Simulation summary

monoclinic gallium sesquioxide, magnesium-for-gallium substitution (MgGa), Ga site in a shell of 6 O, mean radius 2.00 Å, charge states 0 and -1 with net moments of 1 μB and 0 μB respectively by DD-r2SCAN (remark: the host also self-traps holes; this level is far from its measurements; such values missed their lab check) → classical (Franck-Condon) emission energy for radiative hole capture at charge -1 0.40 eV, vertical photoionisation energy for hole release from charge state 0 3.07 eV
beta-trisilicon tetranitride (space group #176), phosphorus-for-silicon substitution (PSi), M_tot = 1 μ_B at q = 0, M_tot = 0 μ_B at q = -1, metastable state at q = 0 by DD-r2SCAN (remark: one charge is never the lowest (negative U); it has rearranged away from the named sites; such values missed their lab check) → vertical emission energy for radiative electron capture at charge state 0 0.36 eV, vertical photoionisation energy for electron release from charge state -1 5.46 eV, classical (Franck-Condon) emission energy for radiative hole capture at charge -1 1.49 eV, vertical photoionisation energy for hole release from charge state 0 6.59 eV
monoclinic hafnium(IV) oxide, hydrogen in an interstitial position next to an aluminum-for-hafnium substitution (Hᵢ–Al_{Hf}), M_tot = 1 μ_B at q = -1, M_tot = 0 μ_B at q = -2, metastable state at q = -2 by DD-r2SCAN (remark: one charge is never the lowest (negative U); a lower electronic state was found; depends on the cell's size; the host also self-traps holes; such values missed their lab check) → classical (Franck-Condon) emission energy for radiative hole capture at charge -2 5.43 eV
indium gallium zinc oxide (InGaZnO₄) (space group #10), mercury-for-gallium substitution (HgGa), cation-ordered cell, M = 1 μB at charge 0, M = 0 μB at charge -1 by HSE06 (remark: such energies were too low in their lab check) → vertical emission energy for radiative electron capture at charge state 0 0.98 eV, vertical photoionisation energy for electron release from charge state -1 2.60 eV, classical (Franck-Condon) emission energy for radiative hole capture at charge -1 0.42 eV, vertical photoionisation energy for hole release from charge state 0 2.04 eV
elemental silicon-I, silicon vacancy (VSi), net spin moment: 0 μB for charge +2, 1 μB for charge +1 by HISS (remark: may be wrong, to judge by measurements; such values missed their lab check) → vertical emission energy for radiative electron capture at charge state +2 1.14 eV, vertical photoionisation energy for electron release from charge state +1 1.35 eV, classical (Franck-Condon) emission energy for radiative hole capture at charge +1 0.07 eV, vertical photoionisation energy for hole release from charge state +2 0.28 eV
4H-carborundum, rhodium-for-silicon substitution (RhSi), Si(h) site, total magnetization 0 μ_B (q = +1) and 1 μ_B (q = 0) by HISS (remark: such values missed their lab check) → vertical emission energy for radiative electron capture at charge state +1 1.55 eV, vertical photoionisation energy for electron release from charge state 0 2.28 eV, classical (Franck-Condon) emission energy for radiative hole capture at charge 0 1.40 eV, vertical photoionisation energy for hole release from charge state +1 2.13 eV
alpha-quartz silicon(IV) oxide (space group #154), oxygen monovacancy next to a sulfur-for-oxygen substitution (VO–SO), M_tot = 1 μ_B at q = +1, M_tot = 0 μ_B at q = 0, metastable state at q = +1 by HISS (remark: one charge is never the lowest (negative U); such values missed their lab check) → vertical emission energy for radiative electron capture at charge state +1 5.51 eV, vertical photoionisation energy for electron release from charge state 0 7.78 eV, classical (Franck-Condon) emission energy for radiative hole capture at charge 0 1.19 eV, vertical photoionisation energy for hole release from charge state +1 3.46 eV
wurtzite gallium mononitride, germanium-for-nitrogen substitution (GeN), M_tot = 0 μ_B at q = +5, M_tot = 1 μ_B at q = +4, metastable state at q = +5 by r²SCAN (remark: it has rearranged away from the named sites; the same atoms are lower as another defect; one charge is never the lowest (negative U); an unsure charge correction; one charge would lose its carrier to a band; such energies were too low in their lab check) → vertical emission energy for radiative electron capture at charge state +5 2.36 eV
monoclinic zirconium(IV) oxide, osmium-for-zirconium substitution (OsZr), net spin moment: 2 μB for charge +2, 3 μB for charge +1 by HSE06 (remark: a lower electronic state was found; the host also self-traps holes; such energies were too low in their lab check) → classical (Franck-Condon) emission energy for radiative hole capture at charge +1 0.19 eV, vertical photoionisation energy for hole release from charge state +2 3.16 eV